First-principles data

Calculations on the ligand transfer F* + AlCl(CH3)2 → CH3* + AlFCl(CH3), which hands CH3 to a top Ga atom (originally bonded to 5 F) on GaF3(01-12) at its fivefold site (lateral cell area of 2.01 nm²) with r2SCAN+rVV10 yield a product-state length of the new C-Ga bond of 1.94 Å.